Simulation summary

Q: What does r2SCAN+rVV10 give for Cu_5 on clean TiN(100) (most favorable adsorption geometry found, cluster unreacted with the surface) (remark: this method missed its lab check)?
A: The energy gain per atom on clustering of isolated adatoms (positive if clustering is favorable) is 1.06 eV, the energy required to detach a single atom from the cluster onto the bare surface as an isolated adatom is 1.78 eV, the energy per metal atom referenced to the bulk phase of the metal is 1.12 eV, the E_bind per atom, free-atom reference (positive = stable) is 3.01 eV and the E_frag (3 + 2 atoms, fragments adsorbed) is 2.03 eV.

Task: estimate the rev-vdW-DF2 result for the Ir cluster of 6 atoms on the hydroxylated α-Al₂O₃(0001) surface, with 15.3 bridging OH per nm² (most favorable adsorption geometry found, cluster unreacted with the surface) (remark: the same calculation in r2SCAN+rVV10 missed its lab check).
Answer: energy gain per atom on clustering of isolated adatoms (positive if clustering is favorable) 3.20 eV, energy required to detach a single atom from the cluster onto the bare surface as an isolated adatom 4.86 eV, energy per metal atom referenced to the bulk phase of the metal 2.93 eV, E_bind per atom, free-atom reference (positive = stable) 4.78 eV, E_frag (4 + 2 atoms, fragments adsorbed) 4.80 eV and E_frag (3 + 3 atoms, fragments adsorbed) 5.82 eV

Task: estimate the DFT (PBEsol) result for Ta_5 on Si(111) terminated with 1 ML CH₃, counted as one CH₃ per top Si atom (most favorable adsorption geometry found, cluster unreacted with the surface) (remark: the same calculation in r2SCAN+rVV10 missed its lab check; may include a change of the surface itself; rests on an intact structure that is metastable against reacting with the surface).
Answer: energy gain per atom on clustering of isolated adatoms (positive if clustering is favorable) 5.12 eV and energy required to detach a single atom from the cluster onto the bare surface as an isolated adatom 6.78 eV